Crystal & Case & Functional & Remark & Bond distance R(Si–H) [angstrom] & Shortest Si–Si bond [angstrom] & Si-Si bond length (max) [angstrom] & Substrate–adsorbate bond distance d(Si–O) [angstrom] \\
\hline
Si(100)-(2×1), with one H on each dimer atom & surface Si atom (bonded to H and 2 Si, and to O of the adsorbate; 0.1 Å above the adsorbate-free surface's top heavy atom) beside reacted Co(CO)3(NO) (inserted into a surface Si-Si bond), coverage 0.85 per nm² & r2SCAN+rVV10 & other products may be lower & 1.49 & 2.33 & 2.36 & 1.69 \\